Simulation summary

Within r2SCAN, Hf4N3 (C2/m) is found to have a formation energy of -1.69 eV/atom.